First-principles data

Crystal; Case; Method; Remark; Result
the gas-phase dissociative ionization e⁻ + Co(CO)2(NO)(NCMe) → Co(CO)2(NCMe)⁺ + NO + 2 e⁻; NCMe: acetonitrile; r2SCAN-D4//ωB97X-D3(BJ); not checked against measurements; E_th (thermochemical, 0 K) 8.70 eV
bond cleavage in Cl2* to give 2 Cl* at the IrSi(011) surface terminated by Si atoms (Miller indices for b < a < c); -; harmonic transition-state theory on RPBE//rev-vdW-DF2; "no saddle, as the path falls straight to the products; a reactant or product has no intact minimum"; common logarithm of the rate constant of the back reaction in s⁻¹ per site, at 300 °C and unit coverages -15.6
AbBcA BaCcB-stacked α-In2Se3 bilayer with the fourfold-coordinated sides facing outward; with -1% biaxial strain applied, stacking notation starts at the bottom, capitals mark anions; rev-vdW-DF2 with spin-orbit coupling; "not checked against measurements; a layer's own planes slip at some shifts, so it may keep its form only by symmetry"; change in average atomic-site electrostatic potential from the bottom layer to the top layer 31.6 mV
one-monolayer-thick SnS nanosheet adopting the SnS structure type; at +4% strain along the zigzag axis with the other axis held, in a form with the polar displacement turned along the zigzag axis, on the polar form's lattice; r²SCAN; not checked against measurements; E − E_polar 180.22 meV per 4-atom cell